We ran ωB97M-V//ωB97X-D3(BJ) on gaseous TaMeCl3 (name: trichloro(methyl)tantalum) (remark: not checked against measurements) and found that its IE_v is 7.38 eV, its adiabatic ionisation potential (AIP) is 6.89 eV and its electron affinity at the fixed neutral geometry is 1.17 eV. When gaseous SiCl2(SMe2) (name: dichloro(dimethyl sulfide)silicon) is calculated with CCSD(T)//ωB97X-D3(BJ) (remark: not checked against measurements), the IE_v is 8.37 eV, the adiabatic ionisation potential (AIP) is 7.62 eV, the EA_ad (anion is a loosely bound fragment complex) is 0.81 eV and the anion VDE (anion is a weakly bound complex of fragments) is 1.71 eV. When gaseous MoI3 (name: molybdenum triiodide) is calculated with r²SCAN-D4//ωB97X-D3(BJ) (remark: not checked against measurements), the IE_v is 7.96 eV, the adiabatic ionisation potential (AIP) is 8.04 eV and the adiabatic electron affinity (EA_a) is 2.82 eV. We ran CCSD(T)//ωB97X-D3(BJ) on gaseous CF3CF=CH2 (name: 2,3,3,3-tetrafluoropropene) and found that its IE_v is 11.37 eV and its adiabatic ionisation potential (AIP) is 10.87 eV. We ran r²SCAN-D4//ωB97X-D3(BJ) on gaseous Cr(acac)3 (name: tris(acetylacetonato)chromium) (remark: not checked against measurements) and found that its IE_v is 7.01 eV and its electron affinity at the fixed neutral geometry is 0.63 eV. When gaseous CCl2Br (name: bromodichloromethyl radical) is calculated with PBE0-D3(BJ)//ωB97X-D3(BJ) (remark: not checked against measurements), the IE_v is 8.42 eV, the electron affinity at the fixed neutral geometry is 0.78 eV, the adiabatic electron affinity (EA_a) is 1.94 eV and the VDE of the anion is 3.07 eV. We ran PBE0-D3(BJ)//ωB97X-D3(BJ) on gaseous OCH2CF3 (name: 2,2,2-trifluoroethoxyl radical) (remark: not checked against measurements) and found that its IE_v is 11.40 eV, its IE_ad (rearranged cation structure) is 7.95 eV, its electron affinity at the fixed neutral geometry is 2.11 eV and its VDE of the anion is 2.54 eV. We ran B2GP-PLYP-D3(BJ)//ωB97X-D3(BJ) on gaseous ZrCl3 (name: zirconium trichloride) and found that its IE_v is 8.03 eV. We ran ωB97M-V//ωB97X-D3(BJ) on gaseous PtH (name: platinum monohydride) (remark: not checked against measurements; spin-contaminated) and found that its IE_v is 9.24 eV. We ran PBE0-D3(BJ)//ωB97X-D3(BJ) on gaseous Mo(EtCp)2H2 (name: bis(ethylcyclopentadienyl)dihydridomolybdenum) (remark: not checked against measurements) and found that its IE_v is 6.07 eV and its adiabatic ionisation potential (AIP) is 5.87 eV. We ran B2GP-PLYP-D3(BJ)//ωB97X-D3(BJ) on gaseous Si2Me6 (name: hexamethyldisilane) (remark: not checked against measurements) and found that its IE_v is 8.61 eV and its adiabatic ionisation potential (AIP) is 7.72 eV. We ran CCSD(T)//ωB97X-D3(BJ) on gaseous B(vinyl)2 (name: divinylboron) (remark: not checked against measurements) and found that its IE_v is 6.31 eV, its adiabatic ionisation potential (AIP) is 6.23 eV, its electron affinity at the fixed neutral geometry is 0.19 eV, its adiabatic electron affinity (EA_a) is 0.51 eV and its VDE of the anion is 0.75 eV. We ran B2GP-PLYP-D3(BJ)//ωB97X-D3(BJ) on gaseous Zr(OMe)3 (name: trimethoxozirconium) (remark: not checked against measurements) and found that its IE_v is 6.02 eV, its adiabatic ionisation potential (AIP) is 5.82 eV, its electron affinity at the fixed neutral geometry is 0.25 eV, its adiabatic electron affinity (EA_a) is 0.30 eV and its VDE of the anion is 0.31 eV. We ran B2GP-PLYP-D3(BJ)//ωB97X-D3(BJ) on gaseous Mg(allyl) (name: (allyl)magnesium) (remark: not checked against measurements) and found that its IE_v is 6.83 eV, its adiabatic ionisation potential (AIP) is 6.65 eV, its electron affinity at the fixed neutral geometry is 0.80 eV, its adiabatic electron affinity (EA_a) is 0.99 eV and its VDE of the anion is 1.55 eV. We ran B2GP-PLYP-D3(BJ)//ωB97X-D3(BJ) on gaseous CoCp(OH2) (name: aqua(cyclopentadienyl)cobalt) (remark: not checked against measurements) and found that its IE_v is 6.37 eV, its adiabatic ionisation potential (AIP) is 6.22 eV and its electron affinity at the fixed neutral geometry is 0.18 eV. We ran PBE0-D3(BJ)//ωB97X-D3(BJ) on gaseous SnCl4(PMe3) (name: tetrachloro(trimethylphosphine)tin) (remark: not checked against measurements) and found that its IE_v is 9.41 eV, its ionization energy (adiabatic, cation in loosely held pieces) is 8.19 eV, its electron affinity at the fixed neutral geometry is 0.81 eV, its adiabatic electron affinity (EA_a) is 1.93 eV and its VDE of the anion is 3.30 eV. When gaseous SiMe2(NMe2)2 (name: bis(dimethylamino)dimethylsilane) is calculated with CCSD(T)//ωB97X-D3(BJ) (remark: not checked against measurements), the IE_v is 8.07 eV and the adiabatic ionisation potential (AIP) is 7.35 eV. We ran B2GP-PLYP-D3(BJ)//ωB97X-D3(BJ) on gaseous Sn(iPr)(NMe2) (name: (dimethylamido)(isopropyl)tin) (remark: not checked against measurements) and found that its IE_v is 7.55 eV, its adiabatic ionisation potential (AIP) is 7.16 eV, its electron affinity at the fixed neutral geometry is 0.24 eV, its adiabatic electron affinity (EA_a) is 0.50 eV and its VDE of the anion is 0.78 eV. We ran r²SCAN-D4//ωB97X-D3(BJ) on gaseous WCl2 (name: tungsten dichloride) (remark: not checked against measurements; a ground state's spin is unsure) and found that its IE_v is 8.16 eV, its adiabatic ionisation potential (AIP) is 7.92 eV, its electron affinity at the fixed neutral geometry is 1.47 eV, its adiabatic electron affinity (EA_a) is 1.65 eV and its VDE of the anion is 1.70 eV. We ran PBE0-D3(BJ)//ωB97X-D3(BJ) on gaseous AgF2 (name: silver difluoride) and found that its IE_v is 12.26 eV. We ran r²SCAN-D4//ωB97X-D3(BJ) on gaseous Ti(NEt2) (name: (diethylamido)titanium) (remark: not checked against measurements; a ground state's spin is unsure; not a one-electron transition, so may not be a spectrum's first strong band) and found that its IE_v is 5.84 eV. We ran PBE0-D3(BJ)//ωB97X-D3(BJ) on gaseous InF3(C2H4) (name: (ethylene)trifluoroindium) (remark: not checked against measurements) and found that its IE_v is 11.97 eV, its IE_ad (rearranged cation structure) is 10.02 eV, its electron affinity at the fixed neutral geometry is 0.51 eV, its adiabatic electron affinity (EA_a) is 2.01 eV and its VDE of the anion is 3.30 eV. When gaseous Li(allyl) (name: (allyl)lithium) is calculated with PBE0-D3(BJ)//ωB97X-D3(BJ) (remark: not checked against measurements), the IE_v is 6.81 eV and the adiabatic ionisation potential (AIP) is 6.44 eV. When gaseous RhCp(SMe2) (name: (cyclopentadienyl)(dimethyl sulfide)rhodium) is calculated with ωB97M-V//ωB97X-D3(BJ) (remark: not checked against measurements; a ground state's spin is unsure), the IE_v is 6.03 eV, the adiabatic ionisation potential (AIP) is 5.78 eV, the electron affinity at the fixed neutral geometry is 0.19 eV and the adiabatic electron affinity (EA_a) is 0.61 eV.